Computed values

Q: What does rev-vdW-DF2//r2SCAN+rVV10 give for MoF6 adsorbed on chlorinated monoclinic HfO2(-111), with 2.3 terminal Cl and 6.9 bridging Cl per nm² (1.31 nm² cell) (remark: not checked against measurements; includes the strain of a crowded layer)?
A: The molecular adsorption energy (negative if bound) is -0.24 eV.

Task: estimate the rev-vdW-DF2//r2SCAN+rVV10 result for Mo(CO)6 adsorbed on a full inhibitor layer of CF3COOH (bound by CF3COOH → C2O2F3* + ½ H2; 5.6 per nm²), less one molecule per cell, on clean (100)-oriented TiN surface (1.78 nm² periodic slab model) (remark: not checked against measurements).
Answer: molecular adsorption energy (negative if bound) -0.55 eV